First-principles data

| crystal | symmetry | system | functional | result |
|---|---|---|---|---|
| cubic ordered Sc0.25In0.75N | Pm-3m, #221 | - | PET-OMAD-S (machine-learned potential) | bulk modulus B 183 GPa |
| orthorhombic ordered Si0.5Ge0.5ZrO4 | Pmm2, #25 | at 0.5 GPa | PBE+D3(BJ) | mean atomic volume 10.6 Å3/atom |